First-principles data

We ran r²SCAN on the Nb₃Zn(321) surface (Pm-3n, no. 223) and found that its E_surf is 2.20 J m⁻².
When As₂Se₅Si (P-1, no. 2) is calculated with r2SCAN+rVV10, the crystallographic density D_x is 4.44 g/cc, the formation energy ΔE_cp relative to the most competing phases is 49 meV atom⁻¹ and the E_coh per atom is 3.28 eV per atom.